Computed values

- MgZnSiGeO$_6$ (R3), +0.5% uniaxial deformation along [0001]: RPBE (remark: doubtful) hole conductivity effective mass (directional harmonic mean) 2.277 mₑ